## Hf2ZrSi2 (space group P4/mbm)
DFT (r2SCAN) results
remark: metallic, and in good metals electrons carry most of the heat
Debye sound velocity: 3.61 km/s
max. P-wave velocity VP over all directions: 5.78 km/s
slowest speed of sound in any crystal direction: 2.74 km/s
polycrystalline acoustic impedance: 50.5 MRayl
amorphous limit of the lattice thermal conductivity at room temperature from the Cahill model: 0.87 W/(m·K)

## Mn2Ge3O8 (space group C2/m)
r2SCAN+U results
Debye sound velocity: 3.46 km/s
max. P-wave velocity VP over all directions: 7.95 km/s
slowest speed of sound in any crystal direction: 2.02 km/s
polycrystalline acoustic impedance: 36.2 MRayl
amorphous limit of the lattice thermal conductivity at room temperature from the Cahill model: 1.22 W/(m·K)

## AgHg2BS4 (space group Pmn21)
DFT (r2SCAN) results
Debye sound velocity: 2.05 km/s
max. P-wave velocity VP over all directions: 4.25 km/s
slowest speed of sound in any crystal direction: 1.69 km/s
polycrystalline acoustic impedance: 24.9 MRayl
amorphous limit of the lattice thermal conductivity at room temperature from the Cahill model: 0.53 W/(m·K)

## GdTiTaO6 (space group P312)
DFT (r2SCAN) results
Debye sound velocity: 3.58 km/s
max. P-wave velocity VP over all directions: 6.94 km/s
slowest speed of sound in any crystal direction: 2.74 km/s
polycrystalline acoustic impedance: 42.9 MRayl
amorphous limit of the lattice thermal conductivity at room temperature from the Cahill model: 1.10 W/(m·K)

## Mn3O4 (space group I41/amd)
r2SCAN+U results
Debye sound velocity: 3.56 km/s
max. P-wave velocity VP over all directions: 7.51 km/s
slowest speed of sound in any crystal direction: 2.27 km/s
polycrystalline acoustic impedance: 31.6 MRayl
amorphous limit of the lattice thermal conductivity at room temperature from the Cahill model: 1.18 W/(m·K)

## LiNbO2 (space group P63/mmc)
DFT (r2SCAN) results
Debye sound velocity: 4.72 km/s
max. P-wave velocity VP over all directions: 8.86 km/s
slowest speed of sound in any crystal direction: 3.35 km/s
polycrystalline acoustic impedance: 42.5 MRayl
amorphous limit of the lattice thermal conductivity at room temperature from the Cahill model: 1.51 W/(m·K)

## MgB4 (space group Pnma)
DFT (r2SCAN) results
Debye sound velocity: 7.39 km/s
max. P-wave velocity VP over all directions: 14.28 km/s
slowest speed of sound in any crystal direction: 4.26 km/s
polycrystalline acoustic impedance: 28.6 MRayl
amorphous limit of the lattice thermal conductivity at room temperature from the Cahill model: 1.79 W/(m·K)

## Sr2Sn3O8 (space group C2/m)
DFT (r2SCAN) results
Debye sound velocity: 3.18 km/s
max. P-wave velocity VP over all directions: 6.20 km/s
slowest speed of sound in any crystal direction: 2.11 km/s
polycrystalline acoustic impedance: 31.5 MRayl
amorphous limit of the lattice thermal conductivity at room temperature from the Cahill model: 0.92 W/(m·K)

## Bi2Sb2Te3Se3 (space group R3m)
r2SCAN+rVV10 results
Debye sound velocity: 1.81 km/s
max. P-wave velocity VP over all directions: 3.53 km/s
slowest speed of sound in any crystal direction: 1.36 km/s
polycrystalline acoustic impedance: 19.8 MRayl
amorphous limit of the lattice thermal conductivity at room temperature from the Cahill model: 0.35 W/(m·K)

## Ga4SbAs3 (space group P-43m)
r2SCAN+rVV10 results
Debye sound velocity: 3.12 km/s
max. P-wave velocity VP over all directions: 5.12 km/s
slowest speed of sound in any crystal direction: 2.37 km/s
polycrystalline acoustic impedance: 26.2 MRayl
amorphous limit of the lattice thermal conductivity at room temperature from the Cahill model: 0.65 W/(m·K)

## Hg4ZnS5 (space group R3m)
DFT (r2SCAN) results
Debye sound velocity: 1.72 km/s
max. P-wave velocity VP over all directions: 3.88 km/s
slowest speed of sound in any crystal direction: 1.14 km/s
polycrystalline acoustic impedance: 24.0 MRayl
amorphous limit of the lattice thermal conductivity at room temperature from the Cahill model: 0.42 W/(m·K)

## Bi2TiO5 (space group Cmc21)
DFT (r2SCAN) results
Debye sound velocity: 2.51 km/s
max. P-wave velocity VP over all directions: 4.17 km/s
slowest speed of sound in any crystal direction: 1.86 km/s
polycrystalline acoustic impedance: 25.9 MRayl
amorphous limit of the lattice thermal conductivity at room temperature from the Cahill model: 0.69 W/(m·K)